DFT results

formula  case  functional  remark  result
H<sub>2</sub>PO<sub>4</sub>⁻-induced splitting of Hf(OH)<sub>3</sub>-OHf(OH)<sub>3</sub> (HfO<sub>2</sub> model cluster) at its Hf–O bond under aqueous conditions  extra explicit waters: 3, etchant: 1 M, path: new group binds to the metal first  ωB97M-V/SMD//B3LYP-D4  this method missed its lab check; the metal has fewer neighbors than in many solids, so may react far more easily than its film; the metal may hold too few waters; ωB97M-V's barriers on metals are below measured ones; forms with a further bridge, which can be much lower, were left out  Gibbs free energy barrier at 25 °C (largest rise from the reactants or any preceding minimum) 73.1 kJ mol⁻¹; log10 k (Eyring, per bond, k in s⁻¹, 25 °C, 1 M etchant) 0.0
HF-mediated Sn–O bond scission in the SnO<sub>2</sub> model cluster Sn(OH)<sub>3</sub>-OSn(OH)<sub>3</sub> in water  extra explicit waters: 2, etchant: 1 M, path: new group binds to the metal first  LC-ωPBE-D3(BJ)/SMD//B3LYP-D4  this method missed its lab check; the metal has fewer neighbors than in many solids, so may react far more easily than its film; the metal may hold too few waters; ωB97M-V's barriers on metals are below measured ones; forms with a further bridge, which can be much lower, were left out  Gibbs free energy barrier at 25 °C (largest rise from the reactants or any preceding minimum) 42.9 kJ mol⁻¹; log10 k (Eyring, per bond, k in s⁻¹, 25 °C, 1 M etchant) 5.3
the aqueous oxidation of the Si-Si bond of Si(SiH3)2(OH)-SiH3 (a cluster model of silicon) by H2O2 with HCl  3 further explicit waters, etchant at 1 mol/L, its parts already together, an alternative to the lowest path found, one-step oxidation  ωB97M-V/C-PCM//B3LYP-D4  this method missed its lab check; probably too high, as this functional overestimates saddles with a long O-O bond  Gibbs free energy barrier at 25 °C (largest rise from the reactants or any preceding minimum) 127.4 kJ mol⁻¹
Si-N bond breaking in silicon oxynitride (modeled by the cluster Si(OSiH<sub>3</sub>)<sub>3</sub>-NHSiH<sub>3</sub>) by H2O with assistance from H<sub>3</sub>PO<sub>4</sub> in aqueous solution  extra explicit waters: 3, etchant: 1 M, mechanism: associative  LC-ωPBE-D3(BJ)/SMD//B3LYP-D4  this method missed its lab check; ωB97M-V's Si-N barriers are far below those from measured etch rates  Gibbs free energy barrier at 25 °C (largest rise from the reactants or any preceding minimum) 58.9 kJ mol⁻¹; log10 k (Eyring, per bond, k in s⁻¹, 25 °C, 1 M etchant) 2.5
the aqueous cleavage of the Si-C bond of Si(OH)3-CH2OH (a cluster model of a low-k film, as made or after a plasma) by water  3 further explicit waters, in pure water, an alternative to the lowest path found, associative path  DLPNO-CCSD(T)/CBS//B3LYP-D4 plus ωB97M-V/SMD solvation  this method missed its lab check  Gibbs free energy barrier at 25 °C (largest rise from the reactants or any preceding minimum) 176.5 kJ mol⁻¹
the aqueous cleavage of the Si-N bond of Si(OSiH3)2(NH2)-NHSiH3 (a cluster model of silicon oxynitride) by F⁻  3 further explicit waters, etchant at 1 mol/L, an alternative to the lowest path found, associative path  ωB97M-V/C-PCM//B3LYP-D4  this method missed its lab check; ωB97M-V's Si-N barriers are far below those from measured etch rates  Gibbs free energy barrier at 25 °C (largest rise from the reactants or any preceding minimum) 91.7 kJ mol⁻¹
Si–O bond rupture in Si(OH)<sub>2</sub>F-OH on reaction with HF in aqueous medium  explicit solvation by 3 further H2O, 1 mol dm⁻³ etchant, associative mechanism as an alternative to the lowest route found  DLPNO-CCSD(T)/CBS//B3LYP-D4 plus ωB97M-V/SMD solvation  this method missed its lab check  Gibbs free energy barrier at 25 °C (largest rise from the reactants or any preceding minimum) 52.9 kJ mol⁻¹
B-O bond-breaking reaction in wet etching of borosilicate glass (modeled as a B(OH)F-OSi(OH)<sub>3</sub> cluster) by aqueous OH⁻  explicit solvation by 3 further H2O, 1 mol dm⁻³ etchant, associative mechanism as an alternative to the lowest route found  PBE0-D3(BJ)/SMD//B3LYP-D4  this method missed its lab check  Gibbs free energy barrier at 25 °C (largest rise from the reactants or any preceding minimum) 72.1 kJ mol⁻¹
attack of HF<sub>2</sub>⁻ on Si(OH)<sub>3</sub>-C(SiH<sub>3</sub>)<sub>3</sub> (a cluster representing SiC or SiCO) with Si–C cleavage in water  explicit solvation by 3 further H2O, 1 mol dm⁻³ etchant, associative mechanism as an alternative to the lowest route found  ωB97M-V/C-PCM//B3LYP-D4  this method missed its lab check  Gibbs free energy barrier at 25 °C (largest rise from the reactants or any preceding minimum) 84.3 kJ mol⁻¹
Cl⁻-induced Ti–O bond scission in the TiO<sub>2</sub> model cluster Ti(OH)<sub>3</sub>-OTi(OH)<sub>3</sub> in water  extra explicit waters: 3, etchant: 1 M, path: new group binds to the metal first  ωB97M-V/C-PCM//B3LYP-D4  this method missed its lab check; the metal has fewer neighbors than in many solids, so may react far more easily than its film; the metal may hold too few waters; ωB97M-V's barriers on metals are below measured ones; forms with a further bridge, which can be much lower, were left out  Gibbs free energy barrier at 25 °C (largest rise from the reactants or any preceding minimum) 64.5 kJ mol⁻¹; log10 k (Eyring, per bond, k in s⁻¹, 25 °C, 1 M etchant) 1.5
Si–O bond cleavage in SiF<sub>3</sub>-OSiH<sub>3</sub> (SiO<sub>2</sub> cluster model) by two HF molecules in aqueous solution  with 3 extra waters treated explicitly, 1 mol L⁻¹ preassembled etchant, via an associative path other than the lowest path identified  ωB97M-V/C-PCM//B3LYP-D4  this method missed its lab check  Gibbs free energy barrier at 25 °C (largest rise from the reactants or any preceding minimum) 69.6 kJ mol⁻¹
aqueous cleavage of the Si-O bond of Si(OH)2-O in the ring Si(OH)2O(Si(OH)2O)2 (a cluster model of strained SiO2) by H3PO4  explicit solvation by 3 further H2O, 1 mol dm⁻³ etchant, associative mechanism as an alternative to the lowest route found  LC-ωPBE-D3(BJ)/SMD//B3LYP-D4  this method missed its lab check  Gibbs free energy barrier at 25 °C (largest rise from the reactants or any preceding minimum) 74.3 kJ mol⁻¹